{"compound": "K4LaNp3S8", "space_group": "R-3m", "method": "r2SCAN+rVV10 shifted to the HSE06 gap", "n(0)": 2.31, "n(589 nm)": 2.73, "Δn(λ → ∞)": 0.346, "refractive-index anisotropy at 589 nm": 0.814, "E_onset (direct absorption, α = 1/μm) [eV]": 1.80}
{"compound": "CrMn2Zn", "space_group": "P4/mmm", "method": "r2SCAN + SOC", "m_orb(Cr) for M ∥ c [μB]": -0.015, "m_orb(Mn) for M ∥ c [μB]": 0.007, "m_orb(Zn) for M ∥ c [μB]": -0.003, "Cr orbital magnetic moment (spin quantization axis along a) [μB]": -0.015, "Mn orbital magnetic moment (spin quantization axis along a) [μB]": 0.008, "Zn orbital magnetic moment (spin quantization axis along a) [μB]": -0.002}
{"compound": "As3AuCa2Pd4", "space_group": "P-4m2", "method": "DFT-r2SCAN", "principal component of the electric field gradient at the gold site [×10²¹ V/m²]": 4.37, "electric field gradient asymmetry η at the gold nucleus": 0.00}
{"compound": "AsSY", "space_group": "I4/mmm", "method": "DFT-r2SCAN", "visible light transmittance of a 10 nm film [%]": 59}
{"compound": "Ni14PSi", "space_group": "P4/mmm", "method": "r2SCAN + SOC", "anisotropy constant K [MJ/m³]": -0.42, "magnetic anisotropy energy (MAE) [meV per magnetic atom]": -0.037}
{"compound": "Cu3IrSc4", "space_group": "P4/mmm", "method": "DFT-r2SCAN", "principal component of the electric field gradient at the iridium site [×10²¹ V/m²]": -1.02, "electric field gradient asymmetry η at the iridium nucleus": 0.00}
{"compound": "Ge2PtY", "space_group": "Immm", "system": "holes in the valence band", "method": "r2SCAN + SOC", "remark": "The undoped crystal's own electrons and holes change the coefficient by 10 μV/K or more up to 10²¹ per cm³ at 300 K, up to 10²¹ at 600 K and up to 10²¹ at 900 K, and the second set's often at heavier doping and lower temperature too. Those values hang on the overlap, and on giving electrons and holes the same relaxation time. HSE06 gives these bands no gap", "thermoelectric power at room temperature and a carrier density of 1e+18 cm⁻³ [μV/K]": 2, "thermoelectric power at room temperature and a carrier density of 1e+19 cm⁻³ [μV/K]": 2, "thermoelectric power at room temperature and a carrier density of 1e+20 cm⁻³ [μV/K]": 2}
{"compound": "NiPtRhSc", "space_group": "Pmmm", "method": "r2SCAN + SOC", "m_orb(Sc) for M ∥ c [μB]": 0.001, "m_orb(Ni) for M ∥ c [μB]": 0.020, "m_orb(Rh) for M ∥ c [μB]": 0.028, "orbital moment μL of Sc for b-axis magnetisation [μB]": 0.003, "orbital moment μL of Ni for b-axis magnetisation [μB]": 0.048}